DFT results

* V5B6(010) slab in Cmmm: DFT (r2SCAN) surface energy 3.9 J/m2
* AlPtSm in Pnma: DFT (r2SCAN) volume 20 Å³/atom